First-principles data

Task: estimate the r²SCAN+rVV10 result for monoclinic BiSc3SeTe5 in Cm, no. 8.
Answer: lowest zone-center optical phonon frequency (negative if imaginary) 45.04 cm⁻¹

Q: What does r²SCAN+D3(BJ)-ATM give for orthorhombic Hg2ZnRb3Cs3Te3 in Imm2, no. 44?
A: The direction-averaged optical dielectric constant is 5.560 and the n_avg (long-wavelength limit, mean over directions) is 2.358.